Calculated properties

When cleavage on the (001) plane of SnO (P4/nmm) (litharge structure, cut between atomic planes 2.48 Å apart, with Sn outermost on both sides) is calculated with r²SCAN+rVV10 (remark: on a k-mesh that may miss the band edges), the calculated band-gap energy at an unrelaxed cleavage opening of 0.15 Å is 0.10 eV, the calculated band-gap energy at an unrelaxed cleavage opening of 0.3 Å is 0.15 eV, the calculated band-gap energy at an unrelaxed cleavage opening of 0.45 Å is 0.18 eV, the calculated band-gap energy at an unrelaxed cleavage opening of 0.6 Å is 0.22 eV, the calculated band-gap energy at an unrelaxed cleavage opening of 0.8 Å is 0.25 eV and the calculated band-gap energy at an unrelaxed cleavage opening of 1.05 Å is 0.28 eV.
When cleavage on the (100) plane of GeO2 (P42/mnm) (rutile-type structure, cut between atomic planes 0.50 Å apart, with O outermost on both sides) is calculated with DFT-r2SCAN (remark: on a k-mesh that may miss the band edges), the calculated band-gap energy at an unrelaxed cleavage opening of 0.15 Å is 2.32 eV, the calculated band-gap energy at an unrelaxed cleavage opening of 0.3 Å is 2.26 eV, the calculated band-gap energy at an unrelaxed cleavage opening of 0.45 Å is 2.24 eV, the calculated band-gap energy at an unrelaxed cleavage opening of 0.6 Å is 2.24 eV, the calculated band-gap energy at an unrelaxed cleavage opening of 0.8 Å is 2.24 eV and the calculated band-gap energy at an unrelaxed cleavage opening of 1.05 Å is 2.24 eV.
When ScN (scandium mononitride) (#225) (under (111)[11-2] shear, all other stress components relaxed) is calculated with DFT-r2SCAN (remark: on a k-mesh that may miss the band edges), the calculated band-gap energy under 0% shear deformation is 0.33 eV, the calculated band-gap energy under 1.4% shear deformation is 0.28 eV, the calculated band-gap energy under 3.5% shear deformation is 0.22 eV and the calculated band-gap energy under 7% shear deformation is 0.12 eV.